Relaxed structures from a DFT study of an ordered monolayer of the amine C12H27N (R-NH2 → RNH2*, R = dodecyl) on bare Ru(10-10)

They can include metastable forms, forms that only their symmetry keeps from distorting, and reference structures, such as a clean host or a free molecule. Many lattices were held, and may come from another functional. Learned potentials proposed many of the starting structures, and made any amorphous part.

A slab (12 C, 27 H, 1 N and 16 Ru atoms), relaxed in rev-vdW-DF2 with the first 8 atoms held:
56
Lattice="-2.697 4.2518 0 -2.697 -4.2518 0 0 0 42" pbc="T T F"
Ru -2.697 -3.189 1
Ru -2.697 1.063 1
Ru -4.045 -1.063 1.779
Ru -1.349 -1.063 1.779
Ru -4.045 1.063 3.336
Ru -1.349 1.063 3.336
Ru -2.697 -1.063 4.114
Ru -2.697 3.189 4.114
Ru -2.699 -3.193 5.72
Ru -2.698 1.074 5.724
Ru -4.037 -1.071 6.484
Ru -1.355 -1.069 6.49
Ru -4.067 1.052 8.03
Ru -1.355 1.059 8.041
Ru -2.703 -1.042 8.717
Ru -2.69 3.198 8.787
H -3.749 1.915 10.692
N -3.015 2.615 10.899
H -1.47 1.253 11.2
H -0.78 -0.846 11.361
H -3.107 -0.814 11.493
C -2.001 2.021 11.795
C -3.714 -1.207 12.337
H -2.51 1.522 12.643
H -4.271 -0.343 12.75
H -2.255 -2.654 13.014
C -2.842 -1.816 13.438
H -1.178 -0.42 13.401
C -1.895 -0.839 14.131
H -3.501 -2.268 14.205
H -2.476 0.024 14.508
H -3.28 1.892 14.937
H -4.789 -0.167 15.19
C -1.124 -1.463 15.294
C -2.827 3.747 15.946
H -1.841 -1.826 16.056
H -0.665 0.408 16.273
H -1.568 2.223 16.824
H -3.031 0.155 17.027
C -2.091 3.146 17.142
C -3.782 -0.152 17.782
H -2.828 2.825 17.903
H -4.304 0.778 18.08
H -2.549 -1.671 18.706
H -1.304 0.506 18.909
C -3.072 -0.74 19.001
C -2.074 0.216 19.65
H -3.827 -1.045 19.75
H -2.595 1.155 19.922
H -0.868 -1.291 20.62
H -2.315 -3.346 20.837
C -1.395 -0.358 20.894
C -0.411 0.612 21.544
H -2.168 -0.652 21.627
H -3.619 -2.717 21.866
H -2.624 -4.08 22.43

A slab (12 C, 27 H, 1 N and 16 Ru atoms), relaxed in rev-vdW-DF2 with the first 8 atoms held:
56
Lattice="5.394 0 0 0 4.2518 0 0 0 42" pbc="T T F"
Ru 0 1.063 1
Ru 2.697 1.063 1
Ru 1.349 3.189 1.779
Ru 4.045 3.189 1.779
Ru 1.349 1.063 3.336
Ru 4.045 1.063 3.336
Ru 0 3.189 4.114
Ru 2.697 3.189 4.114
Ru 0 1.067 5.728
Ru 2.697 1.062 5.723
Ru 1.348 3.179 6.485
Ru 4.047 3.179 6.49
Ru 1.359 1.051 8.029
Ru 4.045 1.054 8.033
Ru 5.39 3.21 8.729
Ru 2.694 3.191 8.813
H 3.2 1.538 10.715
N 2.753 2.454 10.904
H 0.85 1.629 10.965
H 3.416 3.018 11.448
C 1.479 2.259 11.624
H 0.976 3.241 11.696
H 5.08 0.643 12.9
H 2.199 0.675 12.909
C 1.613 1.612 13.001
C 0.24 1.3 13.601
H 5.042 2.234 13.667
H 2.186 2.268 13.687
H 3.791 3.873 14.846
H 0.916 3.973 14.919
C 0.303 0.641 14.978
C 4.32 0.299 15.547
H 3.703 1.217 15.596
H 0.835 1.311 15.682
H 2.479 2.864 16.801
H 4.997 2.988 16.886
C 4.375 3.903 16.931
H 2.374 0.217 17.531
C 2.998 3.555 17.496
H 4.896 0.333 17.632
H 1.161 1.88 18.763
H 3.677 2.013 18.857
C 3.051 2.925 18.888
C 1.674 2.58 19.453
H 1.047 3.493 19.473
H 3.568 3.619 19.581
H 5.231 0.91 20.71
H 2.345 1.055 20.839
C 1.716 1.967 20.853
C 0.331 1.62 21.402
H 5.094 2.529 21.399
H 2.221 2.669 21.546
H 0.99 0.116 22.838
C 0.369 1.026 22.809
H 4.756 0.758 23.165
H 0.798 1.742 23.529

A slab (12 C, 27 H, 1 N and 16 Ru atoms), relaxed in rev-vdW-DF2 with the first 8 atoms held:
56
Lattice="-2.697 4.2518 0 -2.697 -4.2518 0 0 0 42" pbc="T T F"
Ru -2.697 -3.189 1
Ru -2.697 1.063 1
Ru -4.045 -1.063 1.779
Ru -1.349 -1.063 1.779
Ru -4.045 1.063 3.336
Ru -1.349 1.063 3.336
Ru -2.697 -1.063 4.114
Ru -2.697 3.189 4.114
Ru -2.696 -3.183 5.719
Ru -2.698 1.053 5.723
Ru -4.054 -1.052 6.486
Ru -1.341 -1.053 6.488
Ru -4.045 1.074 8.03
Ru -1.337 1.075 8.03
Ru -2.701 3.176 8.722
Ru -2.702 -1.074 8.794
H -2.217 0.566 10.704
N -2.64 -0.359 10.894
H -4.599 0.332 10.951
H -1.957 -0.915 11.422
C -3.906 -0.2 11.636
H -4.33 -1.208 11.8
H -3.284 1.534 12.767
H -3.092 -2.889 12.881
C -3.782 0.56 12.954
C -2.454 -3.451 13.593
H -0.266 -0.172 13.746
H -3.128 0.009 13.659
H -1.86 -1.739 14.779
H -1.68 2.401 14.826
C -2.389 -2.703 14.923
C -3.763 -2.437 15.538
H -4.467 0.974 15.639
H -1.6 0.853 15.673
H -3.16 -0.744 16.744
H -2.985 3.409 16.791
C -3.696 -1.704 16.877
C -2.371 2.814 17.495
H -3.082 -2.293 17.586
H -2.909 1.853 17.623
H -4.462 0.244 18.716
H -1.589 0.139 18.767
C -2.3 3.533 18.842
H -4.379 -1.314 19.542
C -0.974 -0.462 19.465
H -1.508 -1.426 19.581
H -3.077 -3.044 20.711
H -2.898 1.091 20.731
C -0.912 0.242 20.821
C -2.291 0.488 21.433
H -2.819 -0.48 21.531
H -0.302 -0.361 21.522
H -1.725 2.155 22.725
C -2.234 1.179 22.794
H -3.242 1.356 23.202
H -1.679 0.569 23.526

A slab (24 C, 54 H, 2 N and 40 Ru atoms), relaxed in rev-vdW-DF2 with the first 20 atoms held:
120
Lattice="-10.788 4.2518 0 -2.697 -4.2518 0 0 0 42" pbc="T T F"
Ru -2.697 -3.189 1
Ru -10.788 1.063 1
Ru -8.091 1.063 1
Ru -5.394 1.063 1
Ru -2.697 1.063 1
Ru -9.439 -1.063 1.779
Ru -6.742 -1.063 1.779
Ru -4.045 -1.063 1.779
Ru -1.348 -1.063 1.779
Ru -9.439 3.189 1.779
Ru -4.045 -3.189 3.336
Ru -12.136 1.063 3.336
Ru -9.439 1.063 3.336
Ru -6.742 1.063 3.336
Ru -4.045 1.063 3.336
Ru -8.091 -1.063 4.114
Ru -5.394 -1.063 4.114
Ru -2.697 -1.063 4.114
Ru -10.788 3.189 4.114
Ru -8.091 3.189 4.114
Ru -2.695 -3.188 5.723
Ru -10.789 1.061 5.729
Ru -8.094 1.067 5.723
Ru -5.395 1.062 5.717
Ru -2.695 1.057 5.718
Ru -9.442 -1.062 6.483
Ru -6.745 -1.059 6.486
Ru -4.045 -1.061 6.476
Ru -1.344 -1.057 6.493
Ru -9.442 3.193 6.499
Ru -4.043 -3.17 8.037
Ru -9.442 1.058 8.046
Ru -6.739 1.072 8.045
Ru -4.062 1.051 8.03
Ru -12.142 1.075 8.053
Ru -8.055 -1.065 8.715
Ru -5.428 -1.083 8.718
Ru -10.791 3.189 8.725
Ru -10.78 -1.062 8.774
Ru -2.707 -1.067 8.801
H -2.625 0.738 10.651
N -2.81 -0.261 10.845
H -8.775 1.129 10.857
N -8.088 3.11 10.974
H -3.792 -0.321 11.147
H -11.533 -0.474 11.196
H -9.907 -0.733 11.314
H -2.319 -2.84 11.398
H -0.883 -0.788 11.43
H -6.293 1.137 11.371
C -8.33 1.791 11.624
H -7.496 -0.913 11.815
C -1.897 -0.792 11.877
C -7.058 1.168 12.174
C -2.273 -2.201 12.304
H -9.061 1.913 12.443
H -3.292 -2.194 12.741
C -7.329 -0.247 12.688
H -1.883 -0.12 12.759
H -11.071 1.418 12.822
H -5.266 -0.833 12.983
H -6.662 1.797 12.994
H -9.953 3.678 13.088
H -8.268 -0.249 13.28
H -3.893 1.329 13.26
C -12.058 1.498 13.316
C -6.211 -0.812 13.563
C -12.431 0.139 13.904
C -6.51 -2.21 14.105
H -11.922 2.222 14.143
H -10.39 -0.489 14.24
H -6.032 -0.124 14.411
H -2.587 -4.022 14.473
H -7.507 -2.205 14.589
H -9.117 1.72 14.559
H -4.468 -2.686 14.653
H -3.096 -0.577 14.789
C -11.34 -0.433 14.81
C -5.475 -2.711 15.113
C -8.961 2.44 15.384
C -3.06 0.133 15.638
H -11.148 0.276 15.639
H -6.898 1.929 15.79
H -9.924 2.482 15.93
H -5.429 -2.006 15.965
H -8.212 -0.2 15.954
H -4.071 0.108 16.091
H -1.021 -0.301 16.231
H -2.287 -2.47 16.302
C -7.874 1.907 16.317
C -2.037 -0.353 16.667
C -8.143 0.489 16.819
C -2.3 -1.774 17.163
H -7.765 2.589 17.181
H -6.089 0.018 17.297
H -9.135 0.458 17.31
H -7.421 -2.128 17.444
H -2.028 0.342 17.527
H -3.326 -1.831 17.576
H -12.367 -0.112 17.819
C -7.08 -0.019 17.792
H -11.066 2.056 17.821
C -12.096 1.994 18.222
C -7.334 -1.435 18.304
H -5.274 -1.924 18.723
C -12.367 0.566 18.693
H -7.011 0.674 18.652
H -8.313 -1.47 18.819
H -3.934 0.183 18.971
H -2.599 -3.74 19.116
H -1.335 -1.573 19.092
C -6.245 -1.939 19.252
H -10.333 0.08 19.317
C -11.357 0.069 19.727
C -3.819 0.91 19.791
H -8.881 3.29 20.048
H -6.139 -1.233 20.095
H -3.001 0.559 20.44
H -4.748 0.887 20.383
H -11.359 0.708 20.625

A slab (24 C, 54 H, 2 N and 40 Ru atoms), relaxed in rev-vdW-DF2 with the first 20 atoms held:
120
Lattice="2.697 8.5036 0 -5.394 4.2518 0 0 0 42" pbc="T T F"
Ru 0 1.063 1
Ru -2.697 5.315 1
Ru 0 5.315 1
Ru -2.697 9.566 1
Ru 0 9.566 1
Ru -4.045 3.189 1.779
Ru -1.348 3.189 1.779
Ru -4.045 7.441 1.779
Ru -1.349 7.441 1.779
Ru 1.348 7.441 1.779
Ru -1.349 1.063 3.336
Ru -4.045 5.315 3.336
Ru -1.349 5.315 3.336
Ru 1.349 5.315 3.336
Ru -1.349 9.566 3.336
Ru -2.697 3.189 4.114
Ru 0 3.189 4.114
Ru -2.697 7.441 4.114
Ru 0 7.441 4.114
Ru -2.697 11.692 4.114
Ru -0.002 1.061 5.72
Ru -2.695 5.31 5.716
Ru 0 5.316 5.719
Ru -2.694 9.564 5.72
Ru 0 9.564 5.719
Ru -4.046 3.191 6.496
Ru -1.353 3.195 6.484
Ru -4.043 7.45 6.493
Ru -1.345 7.447 6.488
Ru 1.348 7.448 6.491
Ru -1.359 1.079 8.041
Ru -4.052 5.314 8.025
Ru -1.349 5.328 8.032
Ru 1.347 5.327 8.047
Ru -1.354 9.573 8.048
Ru 0.038 3.181 8.72
Ru -2.729 7.429 8.729
Ru -2.694 11.688 8.727
Ru -2.695 3.179 8.807
Ru 0.008 7.425 8.793
H -3.117 4.979 10.594
N -2.765 4.033 10.832
H -0.439 8.775 10.917
H -0.772 4.621 11.026
N -0.1 7.802 10.963
H -0.871 2.144 11.204
H -0.873 7.238 11.339
H 1.935 8.158 11.266
H -3.51 3.554 11.353
H 1.605 5.664 11.38
C -1.54 4.133 11.656
C 1.095 7.716 11.839
C -1.063 2.763 12.106
C 1.436 6.298 12.273
H 1.018 3.252 12.35
H -1.729 4.778 12.539
H -1.857 10.934 12.598
H -1.875 2.262 12.673
H -4.581 5.046 12.717
H 0.938 8.344 12.738
H 0.579 5.866 12.828
C 0.194 2.845 12.967
H -2.149 8.478 12.979
C -2.723 10.557 13.18
C -4.786 5.748 13.547
H 0.033 3.563 13.796
C -2.346 9.207 13.79
H -2.719 6.26 13.908
H -2.874 11.286 13.999
H -0.242 1.061 14.107
H -2.961 3.76 14.213
H -0.282 9.746 14.167
H -3.208 8.805 14.354
C -3.569 5.822 14.464
H -0.477 7.243 14.496
C -1.132 9.297 14.718
C -3.157 4.469 15.039
H -3.778 6.525 15.295
C -0.692 7.959 15.314
H -1.084 4.979 15.373
H -1.358 10.005 15.539
H -4.006 4.039 15.605
H -1.272 2.5 15.691
H 1.373 8.514 15.662
C -1.929 4.545 15.942
H -1.532 7.52 15.884
H 1.209 6.023 15.995
C 0.532 8.067 16.226
C -1.505 3.197 16.518
H -2.128 5.253 16.77
C 0.976 6.728 16.818
H 0.548 3.738 16.901
H 0.313 8.775 17.047
H -2.359 2.745 17.059
H 0.334 1.24 17.249
H -2.364 11.547 17.208
H 0.13 6.276 17.37
C -0.303 3.297 17.454
H -2.549 9.04 17.504
C -3.211 11.086 17.753
C 0.132 1.964 18.061
H -0.534 4.011 18.269
H -3.199 6.772 18.347
C -2.768 9.743 18.333
H -0.703 1.535 18.65
H 1.944 7.529 18.58
H -0.71 10.302 18.691
H -3.333 4.28 18.782
C -4.022 6.342 18.946
H -3.608 9.296 18.895
H -0.866 7.775 18.989
C -1.544 9.837 19.248
C -3.568 5.022 19.562
H -4.224 7.076 19.749
C -1.092 8.485 19.803
H -1.766 10.524 20.085
H -4.355 4.589 20.202
H -2.668 5.154 20.183
H -1.874 8.03 20.43
H -0.185 8.587 20.42

A slab (24 C, 54 H, 2 N and 40 Ru atoms), relaxed in rev-vdW-DF2 with the first 20 atoms held:
120
Lattice="-10.788 4.2518 0 -2.697 -4.2518 0 0 0 42" pbc="T T F"
Ru -2.697 -3.189 1
Ru -10.788 1.063 1
Ru -8.091 1.063 1
Ru -5.394 1.063 1
Ru -2.697 1.063 1
Ru -9.439 -1.063 1.779
Ru -6.742 -1.063 1.779
Ru -4.045 -1.063 1.779
Ru -1.348 -1.063 1.779
Ru -9.439 3.189 1.779
Ru -4.045 -3.189 3.336
Ru -12.136 1.063 3.336
Ru -9.439 1.063 3.336
Ru -6.742 1.063 3.336
Ru -4.045 1.063 3.336
Ru -8.091 -1.063 4.114
Ru -5.394 -1.063 4.114
Ru -2.697 -1.063 4.114
Ru -10.788 3.189 4.114
Ru -8.091 3.189 4.114
Ru -5.394 -3.187 5.722
Ru -2.695 -3.194 5.721
Ru -10.79 1.063 5.719
Ru -8.088 1.057 5.723
Ru -5.394 1.064 5.72
Ru -9.442 -1.055 6.488
Ru -6.743 -1.055 6.49
Ru -4.046 -1.053 6.499
Ru -1.348 -1.06 6.484
Ru -9.435 3.193 6.484
Ru -4.054 -3.197 8.036
Ru -12.135 1.07 8.033
Ru -9.447 1.074 8.039
Ru -6.73 1.079 8.036
Ru -4.041 1.089 8.056
Ru -5.36 -1.065 8.726
Ru -2.727 -1.074 8.725
Ru -8.089 3.172 8.725
Ru -8.093 -1.069 8.804
Ru -10.788 3.163 8.786
H -2.736 -3.583 10.625
H -7.896 0.698 10.668
N -10.781 3.91 10.836
N -8.044 -0.306 10.867
H -8.999 -0.399 11.236
H -11.694 1.521 11.227
H -9.846 3.728 11.218
H -2.011 -0.453 11.33
H -6.054 -0.737 11.356
H -4.577 1.359 11.361
C -7.049 -0.81 11.84
C -1.043 -0.699 11.81
C -11.784 2.081 12.178
C -7.329 -2.244 12.257
H -1.966 -2.439 12.638
H -9.673 1.783 12.635
H -5.67 1.937 12.642
H -10.783 -0.465 12.679
H -7.033 -0.152 12.734
H -0.942 -0.065 12.715
H -5.318 -2.645 12.928
H -3.847 -0.588 12.966
C -10.659 1.656 13.124
C -6.347 -2.715 13.33
C -10.831 0.201 13.568
C -3.912 0.114 13.822
H -11.853 0.077 13.978
H -10.65 2.309 14.019
H -6.381 -2.022 14.194
H -8.797 -0.22 14.197
H -4.953 0.04 14.193
H -7.397 1.858 14.249
H -3.171 -2.447 14.546
C -9.822 -0.276 14.611
H -1.909 -0.233 14.572
C -2.952 -0.329 14.928
C -7.403 2.557 15.109
C -3.183 -1.759 15.414
H -9.837 0.421 15.473
H -8.428 2.515 15.524
H -4.197 -1.843 15.848
H -6.671 -0.05 15.839
H -3.034 0.368 15.785
H -5.384 2.109 15.752
H -11.922 2.109 15.995
H -13.132 -0.093 16.076
C -6.409 2.074 16.167
C -2.146 -2.222 16.438
C -6.697 0.665 16.686
C -2.368 -3.648 16.938
H -9.11 -1.468 17.017
H -7.73 0.624 17.083
H -2.147 -1.528 17.301
H -3.386 -3.734 17.363
H -5.942 -1.914 17.405
H -4.683 0.286 17.37
H -11.113 0.238 17.547
H -9.659 2.285 17.633
C -5.714 0.209 17.765
C -12.129 0.157 17.978
C -5.952 -1.216 18.266
C -9.652 2.986 18.491
H -5.761 0.908 18.622
H -6.964 -1.292 18.706
H -3.905 -1.583 18.848
H -12.149 0.859 18.834
H -2.425 0.439 18.948
H -10.658 2.912 18.947
H -7.597 2.613 19.042
H -8.822 0.392 19.178
C -4.913 -1.669 19.293
C -8.599 2.536 19.504
C -5.132 -3.097 19.788
C -8.821 1.113 20.011
H -4.925 -0.974 20.153
H -3.409 1.051 20.293
H -8.593 3.237 20.358
H -4.35 -3.405 20.5
H -9.791 1.022 20.526
H -8.035 0.806 20.719
